At the derived from the RPA on the spins' coupling (on r2SCAN+U's orbitals) level, Co5O7Te in P21 shows an EFM − E_AFM for the lowest antiparallel configuration (RPA) of 76 meV per magnetic atom.
At the derived from the RPA on the spins' coupling (on r2SCAN+U's orbitals) level, As2LaMn2NdTe2 in P21/m shows an EFM − E_AFM for the lowest antiparallel configuration (RPA) of 266 meV per magnetic atom.
According to derived from the RPA on the spins' coupling (on r2SCAN+U's orbitals), AlLiMo4O8 in Pmc21 has an EFM − E_AFM for the lowest antiparallel configuration (RPA) of 160 meV per magnetic atom.
At the derived from the RPA on the spins' coupling (on r2SCAN+U's orbitals) level, CaCrO6Si2 in C2/c shows an EFM − E_AFM for the lowest antiparallel configuration (RPA) of 21 meV per magnetic atom.
According to derived from the RPA on the spins' coupling (on r2SCAN+U's orbitals), Cl14Mo3Ni2 in C2/m has an EFM − E_AFM for the lowest antiparallel configuration (RPA) of 38 meV per magnetic atom.
According to derived from the RPA on the spins' coupling (on r2SCAN+U's orbitals), MgO2V in R-3m has an EFM − E_AFM for the lowest antiparallel configuration (RPA) of 253 meV per magnetic atom.
According to derived from the RPA on the spins' coupling (on r2SCAN+U's orbitals), Mn3Al2Si3O12 in Ia-3d (remark: too small to rank the orders) has an EFM − E_AFM for the lowest antiparallel configuration (RPA) of 3 meV per magnetic atom.
At the derived from the RPA on the spins' coupling (on r2SCAN+U's orbitals) level, Br2Co2O5Sr3 in Ccce shows an EFM − E_AFM for the lowest antiparallel configuration (RPA) of 226 meV per magnetic atom.
According to derived from the RPA on the spins' coupling (on r2SCAN+U's orbitals), Ni2Fe10O15(SeO3)2 in P321 has an EFM − E_AFM for the lowest antiparallel configuration (RPA) of 217 meV per magnetic atom.
At the derived from the RPA on the spins' coupling (on r2SCAN+U's orbitals) level, FeKO2 in Cc shows an EFM − E_AFM for the lowest antiparallel configuration (RPA) of 318 meV per magnetic atom.
At the derived from the RPA on the spins' coupling (on r2SCAN+U's orbitals) level, F10Fe2OSc2 in Fmmm shows an EFM − E_AFM for the lowest antiparallel configuration (RPA) of 246 meV per magnetic atom.
According to derived from the RPA on the spins' coupling (on r2SCAN+U's orbitals), F2FeNbNiO4 in Pm has an EFM − E_AFM for the lowest antiparallel configuration (RPA) of 37 meV per magnetic atom.
According to derived from the RPA on the spins' coupling (on r2SCAN+U's orbitals), CuFe2Cl6 in Cc has an EFM − E_AFM for the lowest antiparallel configuration (RPA) of 9 meV per magnetic atom.
At the derived from the RPA on the spins' coupling (on r2SCAN+U's orbitals) level, FFe3NiO5 in C2 shows an EFM − E_AFM for the lowest antiparallel configuration (RPA) of 196 meV per magnetic atom.
At the derived from the RPA on the spins' coupling (on r2SCAN+U's orbitals) level, In2Te4V in P-3m1 (remark: too small to rank the orders) shows an EFM − E_AFM for the lowest antiparallel configuration (RPA) of 0.0 meV per magnetic atom.
At the derived from the RPA on the spins' coupling (on r2SCAN+U's orbitals) level, LaMoO3 in Pnma shows an EFM − E_AFM for the lowest antiparallel configuration (RPA) of 134 meV per magnetic atom.
According to derived from the RPA on the spins' coupling (on r2SCAN+U's orbitals), As4F25Fe2H3O2 in Pmn21 has an EFM − E_AFM for the lowest antiparallel configuration (RPA) of 204 meV per magnetic atom.
At the derived from the RPA on the spins' coupling (on r2SCAN+U's orbitals) level, Mo(NH3)4O(OH)·2H2O in Cm shows an EFM − E_AFM for the lowest antiparallel configuration (RPA) of 380 meV per magnetic atom.
At the derived from the RPA on the spins' coupling (on r2SCAN+U's orbitals) level, Ni(OH)F in R3m (remark: too small to rank the orders) shows an EFM − E_AFM for the lowest antiparallel configuration (RPA) of 0.0 meV per magnetic atom.
At the derived from the RPA on the spins' coupling (on r2SCAN+U's orbitals) level, LiNbO3-type MnO3Ti shows an EFM − E_AFM for the lowest antiparallel configuration (RPA) of 19 meV per magnetic atom.
According to derived from the RPA on the spins' coupling (on r2SCAN+U's orbitals), hohmannite (Fe2O(SO4)2·8H2O) has an EFM − E_AFM for the lowest antiparallel configuration (RPA) of 117 meV per magnetic atom.